Computed values

1. C30H40FeN2S6 (No. 2): r²SCAN+rVV10 calculated Eg (direct) 0.34 eV
2. H4 S1 Sm2 (No. 166): DFT-HSE06 (remark: 4f levels left out) calculated Eg (direct) 2.09 eV
3. rubidium strontium tantalum selenide RbSrTaSe4 (No. 11): r²SCAN+rVV10 calculated Eg (direct) 2.30 eV, calculated band gap with SOC 2.26 eV
4. Gd2GeAt2 (P-3m1): DFT-HSE06 calculated Eg (direct) 0.90 eV
5. orthorhombic Y2TiO5 (No. 62): GW (G₀W₀@r²SCAN) calculated Eg (direct) 5.96 eV, VBM quasiparticle weight Z 0.76, CBM quasiparticle weight Z 0.75, calculated band gap with SOC 5.78 eV, calculated direct band gap with SOC 5.96 eV
6. C2H7O2N3 (No. 2): DFT-HSE06 calculated Eg (direct) 5.09 eV, calculated band gap with SOC 5.04 eV
7. K2 O6 Rb3 Te1 (No. 12): DFT-HSE06 calculated Eg (direct) 0.66 eV
8. FrKAu2 intermetallic (No. 38): DFT-HSE06 calculated Eg (direct) 0.29 eV, calculated band gap with SOC 0.00 eV